Crystal, Symmetry, System, Theory, Remark, Result
indium(I) selenide, P3̄m1, -, HSE12s, -, density of states within about 0.2 eV of the Fermi level 0.275 states/eV per atom; mean Fermi velocity 8.745 10⁵ m/s
Mo2IrNi, P4/mmm, -, DFT-PBEsol, -, density of states within about 0.2 eV of the Fermi level 0.722 states/eV per atom; mean Fermi velocity 4.156 10⁵ m/s; shear modulus (Hill average) 146.1 GPa; Young's modulus (Hill average) 377.3 GPa; elastic constant C11 405.4 GPa; elastic constant C12 259.1 GPa
HfIrRh2, P4/mmm, -, rev-vdW-DF2, "doubtful: the average over energy may be far from the value at the Fermi level itself, and can even change the other way", density of states within about 0.2 eV of the Fermi level 0.850 states/eV per atom
TiNb₅Sb₂, P4̄m2, -, DFT-PBEsol, -, density of states within about 0.2 eV of the Fermi level 0.986 states/eV per atom; shear modulus (Hill average) 69.20 GPa; Young's modulus (Hill average) 183.7 GPa; elastic constant C11 298.6 GPa; elastic constant C12 115.0 GPa; elastic constant C13 117.8 GPa
TiZnAl, Immm, -, hybrid DFT (HSE06), -, density of states within about 0.2 eV of the Fermi level 0.255 states/eV per atom
Ba₂Pd₃, Immm, lattice parameters set to Sr₂Pd₃ values, HISS, -, density of states within about 0.2 eV of the Fermi level 0.158 states/eV per atom
WVS₃Se, P3m1, +0.5% biaxial strain parallel to (0001), DFT (LDA), -, density of states within about 0.2 eV of the Fermi level 0.428 states/eV per atom; spin polarisation near the Fermi level -33.45 %; largest spin moment on one atom 0.508 μB
AlGeSi₆, R3, lattice parameters set to SnGeSi₆ values, DFT (r2SCAN), -, density of states within about 0.2 eV of the Fermi level 0.267 states/eV per atom
Sr₂Cd₄AlInSi₂, C2, -, OFR2, -, density of states within about 0.2 eV of the Fermi level 0.224 states/eV per atom
AgCu₂Al₄, Cmmm, -, DFT-PBEsol, -, density of states within about 0.2 eV of the Fermi level 0.303 states/eV per atom; shear modulus (Hill average) 15.15 GPa; Young's modulus (Hill average) 43.39 GPa; Poisson's ratio (Hill average) 0.432; longitudinal speed of sound in a polycrystal 4.857 km/s; transverse speed of sound in a polycrystal 1.677 km/s
IrSnTe₄, C2/m, uniaxially strained by +4.5% along [001], DFT (LDA), -, "density of states within about 0.2 eV of the Fermi level 0.452 states/eV per atom; energy relative to the unstrained cell 14.04 meV/atom; uniaxial stress, positive in tension 3.528 GPa"
AgIn, P2₁/m, -, MS-PBEl, -, density of states within about 0.2 eV of the Fermi level 0.289 states/eV per atom; mean Fermi velocity 10.86 10⁵ m/s
Ti3Cu, I4/mmm, -, hybrid DFT (HSE06), -, density of states within about 0.2 eV of the Fermi level 0.920 states/eV per atom; mean Fermi velocity 2.585 10⁵ m/s
WAlO4, Cmmm, -, vdW-DF-cx, -, density of states within about 0.2 eV of the Fermi level 0.202 states/eV per atom
Zr₅TaIr₂, P4̄m2, -, DFT-PBEsol, -, density of states within about 0.2 eV of the Fermi level 1.088 states/eV per atom
TiMoSi₂, Immm, -, rev-vdW-DF2, -, density of states within about 0.2 eV of the Fermi level 0.612 states/eV per atom; mean Fermi velocity 4.797 10⁵ m/s